{"formula": "monoclinic Al₇BN₈", "sg": "Cm", "case": "substitutional Sn on the Al site, 4b site (0.34, 0.24, 0.17)", "xc": "HSE", "full width at half maximum of the emission band at 300 K for hole capture at charge 0 [eV]": 0.77}
{"formula": "tetragonal CsLiHgTe₂", "sg": "I-4m2", "case": "substitutional Fe on the Li site", "xc": "r2SCAN+rVV10 with HSE06 band edges", "remark": "further charges may be stable", "emission linewidth at 300 K for electron capture by the +2 charge state [eV]": 0.25}